## Ga4AlP2As3 (space group Imm2), +2.4% biaxial strain in the (010) plane
PBEsol results
hole eff. mass (directional harmonic avg.): 0.133 m_0
median energy of optical transitions: 4.001 eV
elastic strain energy: 12.01 meV/atom
mean in-plane stress σ_∥ (positive = tensile): 3.699 GPa